We ran ωB97M-V/SMD//B3LYP-D4 on the aqueous cleavage of the Ge-Ge bond of Ge(GeH3)(OH)2-GeH3 (a cluster model of germanium) by water (helped by H3PO4) (3 further explicit waters, etchant at 1 mol/L, direct path with no adduct) (remark: this method missed its lab check; ωB97M-V's barriers for Ge and SiGe are far above those from measured etch rates) and found that its ΔE‡_elec(gas) contribution to ΔG‡ (25 °C) is 72.6 kJ mol⁻¹, its ΔΔG‡_solv (continuum model, 25 °C) is 21.2 kJ mol⁻¹, its vibrational zero-point term in the activation Gibbs energy at T = 25 °C is -9.8 kJ mol⁻¹, its ΔH_therm contribution to ΔG‡(25 °C) is -3.1 kJ mol⁻¹ and its -TΔS term in the Gibbs free energy barrier at 25 °C is 62.1 kJ mol⁻¹.
When the reaction Si-H* + MoCl5 → Si-MoCl4* + HCl on (101) face of α-cristobalite (SiO₂) bearing 4.9 silicon–hydrogen bonds per square nanometer (1.63 nm² periodic slab, gas held at 10 Pa) is calculated with transition-state theory on optB88-vdW//r²SCAN+rVV10 (remark: r2SCAN+rVV10 missed its lab check on sticking probabilities; with estimated vibrations), the log10 of net reaction events per site per second at 150 °C, disregarding competing reactions is -10.9, the log10 of net reaction events per site per second at 250 °C, disregarding competing reactions is -9.0, the log10 of net reaction events per site per second at 350 °C, disregarding competing reactions is -7.7 and the log10 of net reaction events per site per second at 450 °C, disregarding competing reactions is -6.7.
We ran r²SCAN+rVV10 on a free-standing (100) film of 10 cation layers cut from α-PbO2-type (Pbcn) SnO2 (indexed on a 4.7 × 5.7 × 5.2 Å cell, bare) (remark: not checked against measurements; the k-mesh can miss a band edge) and found that its electron affinity E_vac − EC (bulk EC, avg. of both faces) is 6.79 eV.
When polar orthorhombic ZrO₂ whose cation sites are 12.5% Y and 6.25% Ce, with 3.12% of the O sites vacant to compensate (cell and ions relaxed to zero stress, single Zr₂₆Y₄Ce₂O₆₂ SQS cell) is calculated with r²SCAN+rVV10 (remark: not checked against measurements; the polar phase is strongly distorted), the Hill-averaged bulk modulus is 195 GPa and the GH is 86 GPa.
We ran r²SCAN+rVV10//rev-vdW-DF2 on Hf(NH)F₄ adsorbed on the Hf/N termination of HfN(100) (remark: the same calculation in rev-vdW-DF2 missed its lab check; the program warned about an electronic state) and found that its formation energy ΔEf with respect to solid hafnium and gaseous HF, NH₃ and H₂ is -12.98 eV.
We ran B3LYP-D4/C-PCM on the second transition state in the aqueous cleavage of the Si-O bond of Si(OSiH3)2F-OSiH3 (a cluster model of SiO2) by OH⁻ with N(CH3)4⁺ (3 further explicit waters, etchant at 1 mol/L, its parts already together, associative path; at this point: Si-O breaks) and found that its length of the Si–O bond to the leaving group is 2.405 Å and its absolute value of the imaginary frequency is 158 1/cm.
When polar orthorhombic (Pca21) HfO₂ with Be on 9.38% of the cation sites and compensating vacancies on 4.69% of the O sites (cell and ions relaxed to zero stress, single Hf₂₉Be₃O₆₁ SQS cell) is calculated with HSE06 (remark: not checked against measurements; the polar phase is strongly distorted; a more distorted form of the stress-free polar phase is lower), the a is 5.217 Å, the unit-cell dimension along the b axis is 5.051 Å and the c lattice parameter is 5.036 Å.
When rutile TiO2 with 1 Ge for Ti in 8 formula units (stress-free) is calculated with PBEsol (remark: not checked against measurements), the total energy referenced to 0.875 rutile-phase TiO₂ plus 0.125 rutile-phase GeO₂ is 26.8 meV per formula unit.
We ran RPBE on AsH₃ on clean Ir(111) (non-dissociative adsorption, θ = 0.98 nm⁻²) (remark: at best metastable, as a reacted form is lower in r2SCAN+rVV10) and found that its shortest bond from adsorbate As to surface Ir is 2.41 Å.
When (O₂)_i in amorphous In–Ga–Zn–O (In:Ga:Zn = 3:1:2) (averaged over sites bordering voids) is calculated with HSE06 (remark: a learned potential made the glass; not checked against measurements, and a related check on crystals missed), the effective two-electron correlation energy (U_eff) is 0.20 eV.
When atomic Si adsorbed on Si-terminated CoSi2(111) is calculated with r²SCAN+rVV10//rev-vdW-DF2 (remark: the same calculation in rev-vdW-DF2 missed its lab check), the formation energy referenced to gas-phase SiH₄ and H₂ is -0.31 eV.
We ran LDA on Lu-doped wurtzite AlN with Lu on 33.3% of cation sites ((0001) thin film, in-plane biaxial strain 0%, one Al₃₂Lu₁₆N₄₈ quasirandom supercell, homogeneous ferroelectric switching along the path through the planar h-BN-like configuration) (remark: the same calculation in r2SCAN+rVV10 missed its lab check; real films switch at far lower fields) and found that its intrinsic coercive field from the maximum slope of the switching path, forward is 25.5 MV/cm and its Ec (intrinsic, max. path slope, backward) is 25.5 MV/cm.
We ran CCSD(T)//ωB97X-D3(BJ) on the gas-phase ion-pair formation e⁻ + NbO(OMe) → NbO⁺ + OCH3⁻ + e⁻ (remark: not checked against measurements; some of this molecule's thresholds have a large triples correction) and found that its minimum energy thermochemically required for the reaction at 0 K is 9.88 eV.
We ran r²SCAN+rVV10 on monoclinic (P21/c) HfO2 with Ce on 6.25% of the cation sites (clamped to the polar phase's (001) plane at -3% biaxial strain, in its own lowest orientation, one quasi-random Hf30Ce2O64 cell) and found that its unit-cell angle β is 97.5 degrees, its volume per cation site is 33.43 Å^3 and its mean biaxial stress (tension positive) is -14.7 GPa.
When Ti(NH)I(a) → TiNI(a) + H(a) on TiN(100)-N/Ti is calculated with r²SCAN+rVV10//rev-vdW-DF2 (remark: this method puts whole depositions too far uphill), the surface reaction energy ΔE, each adsorbate in its own cell is 0.76 eV.
When a defect pair of O replacing C and O in an interstitial position in 4H-carborundum (4H polytype, charge +1, spin 1/2, on the hexagonal site of C, about Cs symmetry, nucleus: O with 3 Si at 1.75 to 1.80 Å, part of the defect, 2.75 Å from the atom with the most spin) is calculated with r²SCAN on HSE06 geometries (remark: this charge is never the stable one; in a test radical the isotropic part was over 25% off the all-electron value), the isotropic part of the ¹⁷O hyperfine tensor is -115 MHz and the axial component of the ¹⁷O hyperfine tensor, (A∥ − A_iso)/2 is -7.10 MHz.
We ran DD-RSH-CAM on Mn in an interstitial position in GeSi₃ (#115) (alloy with ordered site occupancies) (remark: a lower state may be missing; a less sure level; may be too deep; less sure for a partly filled d or f shell; a charge may not be stable; this method missed its lab check) and found that its trap level Et − Ev (2+/+) is 0.65 eV, its trap depth Ec − Et (2+/+) is 0.24 eV, its trap level Et − Ev (+/0) is 0.86 eV and its trap depth Ec − Et (+/0) is 0.03 eV.
When loss of H from the side group of cyclo[C(C(C)(CH))CHCHC(CH₂)CHCH]* to the surface, giving cyclo[C(C(C)₂)CHCHC(CH₂)CHCH]* + H*, on Ru(0001) is calculated with harmonic transition-state theory on RPBE//rev-vdW-DF2, the log10 of the rate constant of the forward reaction in s⁻¹ at 200 °C is 8.9, the log10 of the rate constant of the forward reaction in s⁻¹ at 300 °C is 9.7, the log10 of the rate constant of the forward reaction in s⁻¹ at 400 °C is 10.2 and the log10 of the reverse rate coefficient in s⁻¹ per surface site at 300 °C, for unit coverages of the reacting species is 8.2.
We ran transition-state theory on optB88-vdW//r²SCAN+rVV10 (no better than guessing on published processes) on the initial uptake of MoCl5 after the inhibitor N,N-dimethylaniline (100 Pa; a full layer wherever it stays) on bare molybdenum(110) versus amorphous SiO₂, OH coverage 4.1 nm⁻² (p_precursor = 10 Pa) (remark: r2SCAN+rVV10 missed its lab check on sticking probabilities; first steps on ideal surfaces, not a film's selectivity; one patch of a glass that a learned potential made; the slab has a lower form; this approach missed its lab check on selectivity; uptake on Mo(110) may be too high; uptake on SiO2 may be too low) and found that its log10 of the Mo(110)/SiO₂ uptake rate ratio at 250 °C is 0.0 and its log10 of the Mo(110)/SiO₂ uptake rate ratio at 400 °C is 0.4.
When the antipolar Pbca phase of ZrO₂ with 6.25% Ti substitution on the cation sublattice (cell and ions relaxed to zero stress, single Zr₃₀Ti₂O₆₄ SQS cell) is calculated with HSE06 on r²SCAN+rVV10 geometries (remark: not checked against measurements), the energy relative to the polar o-phase (Pca2_1) is -1.5 meV per formula unit.
When regular zinc-oxygen bond near the interface of amorphous HfO₂ on amorphous InGaZn₄O₇ (1.9 Å into the amorphous InGaZn4O7 from interface 2, total charge 0, reaction: among the atoms of Zn-O + HF, a step that breaks Zn-O, Zn-F, O-Hf, Hf-O and O-H and forms Zn-F, O-Hf, O-H and Hf-O) is calculated with r²SCAN+rVV10 (remark: one path at one site in one model; may include a change elsewhere in the stack; an end point may not be fully relaxed; not checked against measurements), the energy of the final state relative to the initial state is 0.40 eV.
We ran HSE06 on r²SCAN geometries on an In atom (bonded to 6 O; 3.48 Å from the defect) at interstitial H (charge +1; as a hydroxyl; nearest metals In at 2.4 Å, Zn at 2.5 Å, Zn at 2.6 Å, In at 2.6 Å and Ga at 2.7 Å) in amorphous InGaZnO₄ (remark: such values missed their lab check, which had only other elements; a learned potential made the glass) and found that its C_Q (e²qQ/h) of ¹¹⁵In is 205 MHz.
When the gas-phase oxidative addition Pt(acac)2 + H2 → PtH2(acac)2 (acac: acetylacetonate) is calculated with ωB97X-D3(BJ), the d(H–H) of the cleaved bond in the product is 2.04 Å, the product Mayer bond order (MBO) for the broken H–H bond is 0.02, the new Pt–H bond length in the product is 1.53 Å, the Mayer bond order between the newly bonded Pt and H atoms in the product is 0.92 and the net atomic charge of Pt in the product from Hirshfeld population analysis is 0.50 e.
We ran binary-encounter-Bethe (BEB) theory on Hartree-Fock orbitals with an ωB97M-V threshold on gaseous PH (name: phosphorus monohydride) (remark: not checked against measurements) and found that its peak electron-impact total ionization cross section (TICS) is 4.38 Å² and its electron energy at the peak of the ionisation cross section is 55 eV.